Compound & Space group & System & Theory & Remark & Result \\
\hline
AlCuHfRh(110) & #216 & 8.8 Å film & DFT-PBEsol & - & density of states within about 0.2 eV of the Fermi energy 0.566 states/eV per atom \\
Ag$_2$AuSe$_4$Si & #121 & - & DFT-r2SCAN & - & ΔH$_f$ -0.20 eV per atom \\
Ag$_4$Al$_3$(100) & #71 & 4.6 Å film & DFT-HSE06 & - & WF 4.32 eV \\
Mg5Bi & P-62m & (10-10) surface, 9.6 Å film & AM05 & - & calculated band gap 0.00 eV \\
Co2PtNi2Al5 & P4mm & neutral Al-on-Ni antisite (site 1 of 2), 40-atom cell, from the pure elements & DFT-r2SCAN & doubtful & energy of formation 2.00 eV \\
AlMnRuTi(110) & #216 & 6.3 Å film & MS-B86bl & doubtful & total magnetic moment per atom 0.68 μ_B/atom \\
GaAl3P2As2 & R3m & neutral F interstitial, 32-atom cell & DFT-r2SCAN & - & greatest distance moved by any host atom 0.461 Å \\
Ag2SnS2Se & Cmc21 & (100) surface, 18.3 Å film & DFT-PBEsol & - & surface energy σ 0.19 J/m^2 \\
As$_6$GaIn$_6$P & #44 & Mg$_{\mathrm{In}}$ (site 4 of 6), 1 in 12 & DFT-HSE06 & - & calculated maximum gap around the Fermi energy 0.577 eV; calculated highest occupied to lowest unoccupied eigenvalue gap 0.000 eV \\
radium oxide (RaO) & #194 & (11$\bar{2}$0) surface plane, 7.8 Å film & TASK & doubtful: the cell, or its vacuum, may be too small for this result & calculated band gap 1.33 eV \\
Ca2Ag6Zn & P-3m1 & - & DFT-PBEsol & - & elastic constant C$_{44}$ 17.81 GPa; Poisson's ratio (Voigt–Reuss–Hill average) 0.394; longitudinal sound velocity v$_l$ (polycrystalline) 3.628 km s⁻¹; shear sound speed (polycrystalline) 1.518 km s⁻¹; θ$_D$ from elastic constants 188.6 K \\
Ag$_2$Au$_3$Zn$_2$ & #12 & Mg$_{\mathrm{Zn}}$, 1 in 8 & PET-MAD-S 1.6 (machine-learned potential) & - & substitution energy E$_{sub}$ -0.76 eV \\
Mo6S7Br & P1 & middle pair & DFT-r2SCAN & - & pair association energy (negative favors association) 0.578 eV \\
Ag$_5$Au$_2$Pd & #55 & - & DFT-PBEsol & - & density of states within about 0.4 eV of the Fermi energy 0.295 states/eV per atom \\
HgMgTe$_6$Zn$_4$ & #8 & neutral Cu$_{\mathrm{i}}$, 36-atom cell & DFT-r2SCAN & - & greatest distance moved by any host atom 0.197 Å \\
LaIr4B4 & P42/n & - & DFT-HSE06 & - & density of states within about 0.4 eV of the Fermi energy 0.225 states/eV per atom \\